Calculated properties

- CN2TaV2 (space group Cm, no. 8): DFT-r2SCAN density of states within about 0.2 eV of the Fermi energy 0.611 states/eV per atom, direction-averaged ωp 3.379 eV, bulk resistivity × MFP, directional mean 11.79 10⁻¹⁶ Ω m²
- Mo2BP (space group P63/mmc), on the lattice of Ta2BP: DFT (LDA) density of states within about 0.2 eV of the Fermi energy 0.674 states/eV per atom